Computed values

According to DFT-HSE06, the Y_Al–Vac_O pair in α-aluminium oxide [R-3c, rhombohedral] (charge +1, spin 1/2, about C1 symmetry, nucleus: Al with 5 O at 1.79 to 1.98 Å, 2.94 Å from the atom with the most spin) has a ²⁷Al nuclear quadrupole coupling constant (NQCC) of 4.39 MHz, an EFG asymmetry (Vxx − Vyy)/Vzz of 0.61, a net spin within the atom's Voronoi cell of 0.136 electrons, a s-projected spin magnetization within the atom's PAW sphere of 0.006 electrons, a Np↑ − Np↓ in the atom's PAW sphere of 0.015 electrons and a d-projected spin magnetization within the atom's PAW sphere of 0.010 electrons.
According to PBEsol on HSE06 geometries, a Pd_Al center in wurtzite aluminium nitride [P63mc, hexagonal] (charge +2, spin 1/2, about Cs symmetry, nucleus: Al with 4 N at 1.86 to 1.95 Å, 3.21 Å from the atom with the most spin, mean of 2 alike) has a ²⁷Al nuclear quadrupole coupling constant (NQCC) of 6.46 MHz and a net spin within the atom's Voronoi cell of 0.006 electrons.